Relaxed structures from a DFT study of the reaction SiH3CH3* → CH3* + SiH3* on Si-terminated PtSi(011) (axes b < a < c) precovered with 5.1 F per nm²

They can include metastable forms and reference structures, such as a clean host or a free molecule. Learned potentials proposed many of the starting structures, and made any amorphous part.

A slab (F8Pt48Si48), relaxed in rev-vdW-DF2 with the first 48 atoms held:
104
Lattice="13.2958 0 0 -5.9615 11.8844 0 0 0 25" pbc="T T F"
Si 6.135 1.099 6
Si 12.101 1.52 6
Si 1.321 4.07 6
Si 7.286 4.491 6
Si -3.494 7.041 6
Si 2.472 7.462 6
Si 4.988 10.012 6
Si -2.342 10.433 6
Pt 3.877 0.831 6.859
Pt 8.06 2.352 6.859
Pt -0.938 3.802 6.859
Pt 3.245 5.323 6.859
Pt 7.544 6.773 6.859
Pt -1.569 8.294 6.859
Pt 2.729 9.744 6.859
Pt 6.912 11.265 6.859
Pt 10.164 0.376 7.21
Pt 1.167 1.826 7.21
Pt 5.35 3.347 7.21
Pt 9.648 4.797 7.21
Pt 0.535 6.318 7.21
Pt 4.834 7.768 7.21
Pt -4.279 9.289 7.21
Pt 0.019 10.739 7.21
Si 7.906 0.108 8.069
Si 10.422 2.658 8.069
Si 3.091 3.079 8.069
Si 5.607 5.629 8.069
Si -1.723 6.051 8.069
Si 0.793 8.601 8.069
Si 6.758 9.022 8.069
Si -4.021 11.572 8.069
Si 4.608 0.151 9.099
Si 7.124 2.701 9.099
Si -0.206 3.122 9.099
Si 2.31 5.672 9.099
Si 8.275 6.093 9.099
Si -2.505 8.643 9.099
Si 3.461 9.065 9.099
Si 5.977 11.615 9.099
Pt 0.567 0.984 9.958
Pt 4.866 2.433 9.958
Pt 9.049 3.955 9.958
Pt 0.051 5.405 9.958
Pt 4.234 6.926 9.958
Pt 8.533 8.376 9.958
Pt -0.58 9.897 9.958
Pt 3.719 11.347 9.958
Pt 6.939 0.468 10.269
Pt 11.177 1.956 10.271
Pt 2.124 3.439 10.27
Pt 6.362 4.927 10.27
Pt -2.69 6.41 10.27
Pt 1.548 7.898 10.273
Pt 5.791 9.382 10.27
Pt -3.266 10.869 10.27
Si 2.852 1.296 11.079
Si 8.935 1.645 11.078
Si -1.963 4.268 11.079
Si 4.12 4.616 11.078
Si 6.519 7.239 11.079
Si -0.694 7.587 11.078
Si 1.704 10.209 11.081
Si 7.788 10.558 11.078
Si -0.454 1.209 12.29
Si 5.523 1.623 12.29
Si 8.028 4.18 12.29
Si 0.708 4.595 12.29
Si 3.213 7.152 12.29
Si 9.19 7.566 12.291
Si -1.601 10.122 12.29
Si 4.376 10.537 12.291
Pt 10.497 0.961 13.073
Pt 1.537 2.388 13.073
Pt 5.682 3.931 13.071
Pt 10.019 5.358 13.072
Pt 0.869 6.902 13.075
Pt 5.205 8.329 13.072
Pt -3.946 9.874 13.073
Pt 0.391 11.3 13.072
Pt 3.569 0.42 13.168
Pt 7.828 1.894 13.167
Pt -1.245 3.392 13.168
Pt 3.014 4.867 13.167
Pt 7.236 6.362 13.168
Pt -1.8 7.837 13.168
Pt 2.424 9.335 13.171
Pt 6.681 10.809 13.167
Si 1.302 0.148 14.106
Si 3.786 2.718 14.105
Si 9.784 3.118 14.105
Si -1.028 5.688 14.107
Si 4.969 6.09 14.105
Si 7.454 8.659 14.105
Si 0.156 9.06 14.107
Si 2.64 11.631 14.107
F 1.046 0.281 15.682
F 4.018 2.551 15.682
F 9.528 3.251 15.682
F -0.797 5.519 15.684
F 4.716 6.22 15.682
F 7.687 8.493 15.682
F -0.1 9.194 15.683
F 2.872 11.465 15.684
